ωB97X-D3(BJ) predicts that gaseous InOF (name: fluorooxoindium) has an In–O distance of 1.820 Å, an In–F distance of 1.903 Å and a ∠F–In–O of 180 °. r2SCAN ΔSCF predicts that a ruthenium interstitial defect in α-Al2O3 (R-3c) (charge -2, atom: O with 4 Al at 1.80 to 2.33 Å, 1 Ru at 2.03 Å and 2 O at 2.20 to 2.28 Å, part of the defect) (remark: such values missed their lab check) has an EB(O 1s) − EB(O 1s, perfect crystal) of -2.47 eV, an initial-state O 1s binding-energy shift with respect to the pristine crystal of -2.06 eV and a screening contribution to the O 1s binding-energy shift with respect to the pristine crystal of -0.41 eV. r2SCAN gives carbon replacing hafnium in ordered Hf0.5Zr0.5O2 (Cmmm) a N_unpaired (q = +4) of 0.0, a N_unpaired (q = +1) of 1, a N_unpaired (q = 0) of 0.0 and a N_unpaired (q = -2) of 0.0. rev-vdW-DF2 gives NbCp(CO)3 adsorbed on Si-terminated NbSi2(10-12) (remark: the surface itself rearranges) a longest C–C bond in the adsorbed species of 1.43 Å and a longest C-O bond length in the adsorbate of 1.25 Å. r2SCAN-D4/SMD//B3LYP-D4 predicts that the cleavage of the Sn–O bond by aqueous F⁻ in the Sn(OH)3-OSn(OH)3 cluster model of SnO2 (2 further explicit waters, etchant at 1 mol/L, a path on which the metal first binds the new group) (remark: this method missed its lab check; the change with temperature is unreliable; the metal has fewer neighbors than in many solids, so may react far more easily than its film; the metal may hold too few waters; ωB97M-V's barriers on metals are below measured ones; forms with a further bridge, which can be much lower, were left out) has a log10 of the Eyring rate constant per bond (s⁻¹) at 80 °C and 1 M etchant of 6.2. TASK gives ZrCuGa (P63/mmc) (remark: not checked against measurements; the lattice has imaginary phonons at 295 K in one or more functionals) a (ρ₀λ)_a, constant mean free path of 12.0 ×10⁻¹⁶ Ω m², a resistivity–mean free path product for transport along c, constant-λ approximation of 9.06 ×10⁻¹⁶ Ω m² and a directionally averaged resistivity–mean free path product, constant-λ approximation of 10.8 ×10⁻¹⁶ Ω m². r2SCAN gives a Ga atom (bonded to 4 O at 1.80 to 1.89 Å) in amorphous In-Ga-Zn oxide (In:Ga:Zn = 2:2:1) (defect-free, quenched sample 8) (remark: such values missed their lab check; a learned potential made the glass) a ⁷¹Ga QCC (C_Q) of 20.2 MHz and a η (EFG) of 0.42. PBE0-D3(BJ)//ωB97X-D3(BJ) predicts that the gas-phase dissociation HfPhCl3 → HfPhCl2 + Cl (remark: not checked against measurements) has a bond strength (BDE, 0 K) of 5.34 eV. r2SCAN predicts that Al3Sc (L12, Cu3Au structure type), Σ5 (310)[001] symmetric tilt GB, W on Al site (substituting for Al 2.2 Å from the boundary plane, one solute atom per 1.06 nm²) (remark: not checked against measurements) has a bulk-to-segregation-site energy difference for the solute, substitutional in bulk Al3Sc as reference (negative = exothermic segregation) of -0.22 eV. r2SCAN-D4//ωB97X-D3(BJ) predicts that the gas-phase dissociation ZrCl3(dmp) → ZrCl2(dmp) + Cl (dmp: 3-dimethylaminopropyl) (remark: not checked against measurements) has a bond strength (BDE, 0 K) of 4.94 eV. LAK on r2SCAN geometries predicts that an O atom (bonded to 2 In and 2 Zn; 2.64 Å from the defect) at an O vacancy (charge 0; the missing O was bonded to 3 In and 1 Zn; nearest metals In at 1.8 Å, Zn at 1.8 Å, In at 2.2 Å, In at 2.9 Å and Zn at 3.7 Å) in amorphous In-Ga-Zn-O (In:Ga:Zn = 1:1:2) (remark: such values missed their lab check; a learned potential made the glass) has a nuclear quadrupole coupling constant C_Q of ¹⁷O of 2.17 MHz. PBEsol gives the lithium barium antimonide Li4Ba3Sb4 (Immm) (r2SCAN structure, axes a < b < c) (remark: without dispersion, so weakly bound layers or chains may lie too far apart; it has a gap, or nearly one, in some functional, so may be no metal) a Sharvin conductance per unit area through the (001) plane of 0.0140 ×10¹⁵ S/m², a Sharvin conductance per unit area through the (100) plane of 0.0541 ×10¹⁵ S/m², a Sharvin conductance per unit area through the (010) plane of 0.0800 ×10¹⁵ S/m², a Sharvin conductance per unit area through the (110) plane of 0.0657 ×10¹⁵ S/m², a Sharvin conductance per unit area through the (101) plane of 0.0522 ×10¹⁵ S/m² and a Sharvin conductance per unit area through the (011) plane of 0.0732 ×10¹⁵ S/m². r2SCAN+rVV10 gives the reaction Si-N + H2O → Si-OH + H-N of one molecule with one Si-N bond in amorphous Si4O5N2 (at one 1.76 Å bond picked as typical, with the attacked Si bonded to 3 O and 1 N, and the leaving N to 3 Si at angles of 111° and 119° to the bond) (remark: this method missed its lab check on reaction energies; a learned potential made the glass) a Gibbs energy of reaction ΔrG (25 °C, all partial pressures 1 bar) of 0.97 eV, a Gibbs energy of reaction ΔrG (400 °C, all partial pressures 1 bar) of 1.62 eV and a Gibbs energy of reaction ΔrG (900 °C, all partial pressures 1 bar) of 2.44 eV. r2SCAN+rVV10 gives Hf0.5Zr0.5O2 in the antipolar Pbca structure with a cation-site Ge doping level of 6.25% (clamped to the polar phase's (111) plane at +3% biaxial strain, in its own lowest orientation, one quasi-random Hf15Zr15Ge2O64 cell) a Ge effective coordination number of 4.9, a mean bond distance of Ge to its bonded neighbours of 1.900 Å, a Hf effective coordination number of 6.7, a mean bond distance of Hf to its bonded neighbours of 2.149 Å, a Zr effective coordination number of 6.7 and a mean bond distance of Zr to its bonded neighbours of 2.161 Å. rev-vdW-DF2 gives the breakup of surface-bound CH3NCH into an adsorbed CH3NC fragment and one hydrogen adatom on the scandium/silicon-terminated (010) face of ScSi (c the shortest axis, b the longest) (remark: this method missed its lab check) a barrier height from the adsorbed reactant to the transition state of 0.80 eV. r2SCAN on r2SCAN+rVV10 geometries predicts that a Ta atom (bonded to 5 Cl, and to O of the surface) of intact adsorbed TaCl5 on hydroxylated monoclinic HfO2(-111), with 2.3 terminal OH and 2.3 bridging OH per nm² (coverage 0.76 per nm²) (remark: a bond of the surface opens; less sure, as electrons probably drifted into a level that the hole pulls down) has a Ta Bader charge (core-hole state, incl. hole charge) of 2.34 e and a Bader electrons gained by the adsorbate upon core-hole creation (overestimates the charge transfer) of 0.41. PW6B95-D3(BJ)//ωB97X-D3(BJ) gives gaseous Ni(CH3C(O)CHC(CH2)O)(acac) (acac: acetylacetonate) (remark: a ground state's spin is unsure) an energy of the doublet relative to the quartet of -0.6 kJ/mol. r2SCAN+rVV10 predicts that Mo(NMe2)4 adsorbed on dried amorphous SiO2, with strained, exposed Si and 1.4 free OH per nm² (coverage 0.69 per nm², reacted: split into MoC6H18N3 (on O) and C2H6N (on Si), 1 Mo-N bond opened) (remark: this method missed its lab check; one small patch, and a learned potential made the glass; the surface is metastable, as it has a lower form; other products may be lower) has an E_ads for reactive adsorption from the gas phase (negative if exothermic) of -2.64 eV. r2SCAN-D4//ωB97X-D3(BJ) gives gaseous SF4 (name: sulfur tetrafluoride) (remark: not checked against measurements) a vertical IP of 12.35 eV and a negative-ion vertical detachment energy of 3.89 eV. BEEF-vdW on rev-vdW-DF2 geometries predicts that an ordered monolayer of the sulfonic acid C8H18O3S (R-SO3H → RSO3* + H*, R = octyl, H* on a surface anion) on bare monoclinic ZrO2(-111) substrate (4.51 molecules per nm², 2 per cell) (remark: not checked against measurements) has a per-molecule reaction energy ΔEr (from the uncoated surface and gaseous reactant, ΔEr < 0 favorable) of -2.14 eV. r2SCAN with semicore states gives an O atom (bonded to 2 In and 1 Zn at 1.88 to 2.06 Å) in amorphous In-Ga-Zn-O (In:Ga:Zn = 1:1:4) (defect-free, quenched sample 3) (remark: such values missed their lab check; a learned potential made the glass) a nuclear quadrupole coupling constant C_Q of ¹⁷O of 3.28 MHz. r2SCAN predicts that Si on Ga's site next to interstitial N in wurtzite GaN (P63mc) (charge 0, Cs symmetry, local vibrational mode: the 3rd highest of 11, mostly of atoms other than the defect's N and Si) has a ¹⁴N → ¹⁵N isotope shift of the harmonic frequency for an N atom 1.45 Å from the defect N atom of -25.1 1/cm. r2SCAN gives Cl substituting for Si at the (113) twin boundary in C54 TiSi2 (most stable site, one solute atom per 0.72 nm², with a the shortest axis and c the longest) a distance from the Cl solute to the nearest Ti atom of 2.53 Å, a distance from the Cl solute to the nearest Si atom of 2.71 Å, a Q_Bader(Cl solute) of -0.77 e and a V_Vor(Cl solute) of 17.1 Å^3. PBEsol predicts that diffusion of the pair of substitutional S and a vacancy on Al sites along the Σ3 (111)[1-10] symmetric tilt grain boundary in CsCl-type IrAl (remark: not checked against measurements) has a segregation energy of the defect from the IrAl lattice interior (negative = trapped at the boundary) of 0.20 eV. transition-state theory on rev-vdW-DF2//r2SCAN+rVV10 (no better than guessing on published processes) predicts that the initial uptake of RuO4 with no inhibitor on clean C54 TiSi2(001) versus amorphous SiO2 with 4.1 OH groups per nm² (precursor at 10 Pa) (remark: this method missed its lab check on sticking probabilities; first steps on ideal surfaces, not a film's selectivity; one patch of a glass that a learned potential made; the limits are for a further step that takes 1 s or no time; the slab has a lower form; this approach missed its lab check on selectivity; uptake on TiSi2(001) may be too high) has a lower limit of log10 of the uptake rate on TiSi2(001) over that on SiO2 at 150 °C of 12.2, a lower limit of log10 of the uptake rate on TiSi2(001) over that on SiO2 at 250 °C of 10.7, a lower limit of log10 of the uptake rate on TiSi2(001) over that on SiO2 at 350 °C of 9.6, an upper end of the estimated range of log10 of the TiSi2(001)-to-SiO2 uptake rate ratio at 150 °C of 24.7, an upper end of the estimated range of log10 of the TiSi2(001)-to-SiO2 uptake rate ratio at 250 °C of 23.1 and an upper end of the estimated range of log10 of the TiSi2(001)-to-SiO2 uptake rate ratio at 350 °C of 21.9. B2GP-PLYP-D3(BJ)//ωB97X-D3(BJ) predicts that the gas-phase dissociative ionization e⁻ + CuCp(py) → CuCp + pyridine⁺ + 2 e⁻ (py: pyridine) (remark: not checked against measurements) has a thermodynamic threshold energy at 0 K of 10.85 eV. HSE06 ΔSCF predicts that a Si atom (bonded to 3 N at 1.83 to 1.91 Å; 0.0 Å from the defect's centre; 6.9 Å into the amorphous Si3N4 from the interface) at a Si dangling bond (backed by three N) (charge -1; 6.9 Å into the amorphous Si3N4 from the interface) in a stack of SiO2/Si3N4 (remark: atoms' shifts narrowly missed their lab check; one small model of the interface; the frozen core made Si's shifts 12% too large in test molecules) has a ΔEB(Si 2p) referenced to the average line position inside the a-Si3N4 layer without the defect of -2.49 eV. transition-state theory on rev-vdW-DF2//r2SCAN+rVV10 gives H2O adsorbed on a full inhibitor layer of pyridine (bound by pyridine → C5H4N* + ½ H2; 4.5 per nm²) on bare TiN(100) slab (1.78 nm² cell, gas at 10 Pa) (remark: r2SCAN+rVV10 missed its lab check on layers' densities and losses) a log₁₀ of the equilibrium fractional surface coverage of the undissociated molecule at 250 °C, reactions excluded of -4.7. HSE06 on r2SCAN geometries gives an In atom (bonded to 5 O; to 6 O without the defect; 2.93 Å from the defect) at an O vacancy (charge 0; the missing O was bonded to 4 In; nearest metals In at 1.7 Å, In at 1.8 Å, In at 2.5 Å, Zn at 2.9 Å and In at 2.9 Å) in a-InZnO (In:Zn = 1:2) (remark: such values missed their lab check, which had only other elements; a learned potential made the glass; includes a lasting rearrangement of the glass) a QCC C_Q for In-115 of 220 MHz. harmonic transition-state theory on r2SCAN+rVV10//rev-vdW-DF2 predicts that the reaction Ir(EtCp)(cod)* → Ir(cod)* + (EtCp)* on Ir(111) precovered with 0.6 (EtCp) per nm² (1.61 nm² cell, cod: 1,5-cyclooctadiene) (remark: the same calculation in rev-vdW-DF2 missed its lab check on clean surfaces' barriers; a lower path, on which other bonds change too, may exist; the saddle is mainly another motion than the bond's breaking; may be too fast, as any rise to the separated fragments isn't counted) has a log10 of the forward rate constant in s⁻¹ at 200 °C of 0.7, a log10 of the forward rate constant in s⁻¹ at 300 °C of 2.8 and a log10 of the forward rate constant in s⁻¹ at 400 °C of 4.4. rev-vdW-DF2 gives TaCp(CO) adsorbed on N-terminated ε-TaN(10-11) (remark: this method missed its lab check) a formation energy w.r.t. Ta(s) + CH4(g) + H2O(g) + H2(g) of 3.64 eV. optB88-vdW//rev-vdW-DF2 gives CH3NCH2* on Si-terminated Mo3Si(110) (remark: the same calculation in rev-vdW-DF2 missed its lab check) an E_ads (negative if bound) of -1.66 eV and a ΔEf (vs. CH4(g), NH3(g), H2(g)) of 1.39 eV.